Computed values

GGA-PBEsol predicts that Ti diffusion along the Σ11 (113)[1-10] symmetric tilt grain boundary in bcc Mo (remark: the same calculation in r2SCAN missed its lab check) has an energy of the substitutional Ti above the most stable state of Ti there of 0.00 eV and an energy of the Ti interstitial or interstitialcy above the most stable state of Ti there of 1.33 eV.